{"compound": "orthorhombic TiSi(210) on top of rhombohedral Al₂O₃(011̄2)", "method": "r²SCAN+rVV10", "smallest cross-interface atomic separation [Å]": 2.09, "interface dipole [eV]": 0.93}